DFT results

We ran r2SCAN+SOC on Sn3GeSi10 in Cm and found that its density of states N(E) averaged over approximately E$_{F}$ ± 0.4 eV is 0.077 states/eV per atom.
When CoCr$_{2}$SSe$_{3}$ in P1 is calculated with PBEsol+DMFT, the long-time d-shell moment in the paramagnet (maximum over sites) is 2.696 μ_B and the largest instantaneous d-electron local moment is 3.078 μ_B.
When the RuCoCu$_{2}$ (110) surface in P4/mmm (t$_{film}$ = 3.5 Å) is calculated with PBEsol+DMFT, the long-time d-shell moment in the paramagnet (maximum over sites) is 1.612 μ_B, the largest instantaneous d-electron local moment is 1.843 μ_B and the quasiparticle mass enhancement factor m*/m$_{b}$ is 4.168.
We ran DFT-r2SCAN on Sn at the Ga position in CaPtPdGa$_{2}$ in I$\bar{4}$m2 (1 of 10 replaced) and found that its substitution energy is 0.5 eV.
We ran DFT-HSE06 on a thin (110)-oriented layer of Zr$_{2}$TaFe (approximately 9 Å thick, with Ru on the outermost Fe sites) and found that its work function Φ is 4.2 eV.
When Cu at the Ir position (next to 12 Ir) in Ir$_{3}$Rh in P4/mmm (1 of 24 replaced) is calculated with DFT-PBEsol, the density of states N(E) averaged over approximately E$_{F}$ ± 0.4 eV is 1.038 states/eV per atom.
We ran DFT-PBEsol on Sr$_{3}$Ag in R$\bar{3}$c and found that its theoretical bandgap energy is 0.0 eV.
When the Mg$_{4}$NiCu (101) surface in P4/mcc (t$_{film}$ = 4.0 Å) is calculated with DFT-HSE06, the theoretical bandgap energy is 0.0 eV.
When the InAl$_{2}$P$_{2}$Sb (100) surface in I$\bar{4}$m2 (t$_{film}$ = 8.2 Å) is calculated with DFT-r2SCAN, the E$_{surf}$ is 0.7 J m⁻².
When a neutral interstitial Li atom in TiPtSi in Pnma (supercell of 24 atoms) is calculated with TPSSh, the theoretical E$_{LUMO}$ − E$_{HOMO}$ is 0.000 eV.
We ran DFT-r2SCAN on a neutral Ir self-interstitial in Ir$_{2}$HgO$_{6}$ in P$\bar{3}$1m (supercell of 27 atoms) and found that its density of states N(E) averaged over approximately E$_{F}$ ± 0.4 eV is 0.565 states/eV per atom, its spin polarization around the Fermi energy is 1.44 % and its maximum spin magnetic moment on a single atom is 0.245 μ_B.
When a neutral vacant Cu site (site 2 of 3) in Ca$_{2}$Cu$_{4}$ZnGe$_{3}$ in P$\bar{4}$m2 (30-atom cell, chemical potentials of the pure elements) is calculated with DFT-HSE06 (remark: doubtful: it includes the strain energy of another functional's geometry), the energy of formation is 0.9 eV.
When the YbCuBi (10$\bar{1}$0) surface in P6$_{3}$mc (t$_{film}$ = 11.9 Å) is calculated with DFT-r2SCAN, the mean distance to the closest neighbouring atom is 2.777 Å, the slab thickness between the outermost nuclei is 10.90 Å and the min. internuclear distance is 2.646 Å.
When a neutral Au vacancy (4-fold site) in La2Au3ZnGa4 in P-4m2 (30-atom cell) is calculated with HISS, the density of states N(E) averaged over approximately E$_{F}$ ± 0.4 eV is 0.376 states/eV per atom.
When a neutral As vacancy (6-fold site) in K7TaAs4 in Pmn21 (24-atom cell, from the pure elements) is calculated with DFT-PBEsol, the energy of formation is 3.1 eV.
When the TiNbC (11$\bar{2}$0) surface in R3m (t$_{film}$ = 4.6 Å) is calculated with AM05 (remark: doubtful), the work function Φ is 2.8 eV.
When the LaYPS (11$\bar{2}$0) surface in R3m (t$_{film}$ = 4.0 Å) is calculated with DFT-r2SCAN, the mean distance to the closest neighbouring atom is 2.664 Å, the slab thickness between the outermost nuclei is 2.128 Å and the min. internuclear distance is 2.622 Å.
When the Ag$_{2}$O$_{3}$ (110) surface in Fdd2 (t$_{film}$ = 4.0 Å) is calculated with DFT (LDA) (remark: doubtful: it includes the strain energy of another functional's geometry), the E$_{surf}$ is 1.7 J m⁻².
We ran DFT-HSE06 on Ru$_{2}$Sn$_{3}$Pb in Fmm2 and found that its speed of sound (longitudinal, polycrystalline) is 4.518 km/s, its v$_{t}$ (polycrystal) is 2.486 km/s and its elastic Debye temperature θ$_{D}$ is 305.1 K.
When a neutral vacant Ta site in TiTaFeCo in F$\bar{4}$3m (supercell of 32 atoms) is calculated with DFT-PBEsol, the density of states N(E) averaged over approximately E$_{F}$ ± 0.4 eV is 0.871 states/eV per atom, the spin polarization around the Fermi energy is 25.47 % and the maximum spin magnetic moment on a single atom is 0.998 μ_B.
We ran rigid-ion Morse (force field) on a (10$\bar{1}$1)-oriented surface of geikielite (MgTiO$_{3}$) (t$_{film}$ = 16.7 Å) and found that its E$_{surf}$ is 1.8 J m⁻².
When a 2D sheet of Sn$_{2}$TeS$_{6}$ in P$\bar{3}$1m (number of layers: 1) is calculated with r2SCAN+D3(BJ), the formation energy is -0.3 eV atom⁻¹.
When a neutral S self-interstitial in TaNb$_{4}$Se$_{2}$S$_{2}$ in C2/m (supercell of 27 atoms) is calculated with rMS-RPBEl, the density of states N(E) averaged over approximately E$_{F}$ ± 0.4 eV is 0.483 states/eV per atom.
When ordered Ta$_{0.25}$Nb$_{0.75}$As$_{0.5}$P$_{0.5}$ in Cm is calculated with DFT-HSE06, the theoretical bandgap energy is 0.0 eV.
We ran PET-OMAD-S (machine-learned potential) on CaZnPH in P6$_{3}$mc (remark: without LO-TO splitting) and found that its highest Γ-point phonon frequency is 1365 1/cm.
We ran vdW-DF on Ag5CuAu in P2/m (remark: doubtful: it includes the strain energy of another functional's geometry) and found that its formation energy is 0.1 eV atom⁻¹.
We ran GAM on Pb at the Ge position (site 2 of 4) in La$_{2}$NiCuGe$_{4}$ in C2 (1 of 16 replaced) and found that its density of states N(E) averaged over approximately E$_{F}$ ± 0.4 eV is 0.426 states/eV per atom.
We ran vdW-DF-C09 on the BaAgInP$_{2}$ (001) surface in C2/m (t$_{film}$ = 9.1 Å) and found that its theoretical bandgap energy is 0.4 eV.
When a neutral vanadium-on-Mo antisite (site 2 of 3) in V$_{3}$Mo$_{5}$N$_{8}$ in P$\bar{3}$m1 (32-atom cell, chemical potentials of the pure elements) is calculated with DFT-PBEsol, the energy of formation is -1.3 eV.
We ran GAM on a 2D sheet of Mn$_{2}$NiO$_{8}$ and found that its conduction band minimum below the vacuum level is 7.2 eV.
When a 2D sheet of Li$_{2}$TeCl$_{6}$ in P$\bar{3}$1m (thickness of 3 layers) is calculated with HSE06+D3, the theoretical minimum direct energy gap is 3.660 eV.
We ran DFT-r2SCAN on Cd at the Sb position (site 2 of 2) in CaRhSb$_{2}$ in R3m (1 of 16 replaced) (remark: doubtful: it includes the strain energy of another functional's geometry) and found that its substitution energy is 1.0 eV.